Formula  Case  Functional  Remark  Result
TS2 of aqueous NH2O⁻ etching of the Si-C bond in Si(OH)F2-CH3, a low-k organosilicate glass cluster  3 further explicit waters, etchant at 1 mol/L, associative path; at this point: Si-C breaks and H transfer  ωB97M-V/SMD//B3LYP-D4  -  Wiberg index of the scissile Si–C bond to the leaving group 0.35; charge of the central Si in Knizia's intrinsic atomic orbital scheme 1.85 e; charge of the departing C atom in the intrinsic atomic orbital basis -0.92 e
the second transition state in the aqueous cleavage of the Si-C bond of SiF3-CH2Cl (a cluster model of a low-k film, as made or after a plasma) by OH⁻  3 further explicit waters, etchant at 1 mol/L, associative path; at this point: Si-O forms  ωB97M-V/SMD//B3LYP-D4  -  Wiberg index of the scissile Si–C bond to the leaving group 0.68; charge of the central Si in Knizia's intrinsic atomic orbital scheme 1.88 e; charge of the departing C atom in the intrinsic atomic orbital basis -0.69 e; Wiberg bond order (WBO) of the forming silicon–oxygen bond 0.16
second transition state in the aqueous cleavage of the Si-C bond of SiF3-CF3 (a cluster model of a low-k film, as made or after a plasma) by F⁻  3 further explicit waters, etchant at 1 mol/L, associative path; at this point: Si-O forms  ωB97M-V/SMD//B3LYP-D4  -  Wiberg index of the scissile Si–C bond to the leaving group 0.63; charge of the central Si in Knizia's intrinsic atomic orbital scheme 1.93 e; charge of the departing C atom in the intrinsic atomic orbital basis 0.54 e; Wiberg bond order (WBO) of the forming silicon–oxygen bond 0.05
the second transition state in the aqueous oxidation of the Si-C bond of Si(OH)2F-CH3 (a cluster model of a low-k organosilicate) by H2SO5  3 further explicit waters, etchant at 1 mol/L, its parts already together, multistep oxidation; at this point: C-O forms, Si-C breaks, O-O breaks and H transfer  ωB97M-V/SMD//B3LYP-D4  probably too high, as this functional overestimates saddles with a long O-O bond  Wiberg index of the scissile Si–C bond to the leaving group 0.55; charge of the central Si in Knizia's intrinsic atomic orbital scheme 1.89 e; charge of the departing C atom in the intrinsic atomic orbital basis -0.80 e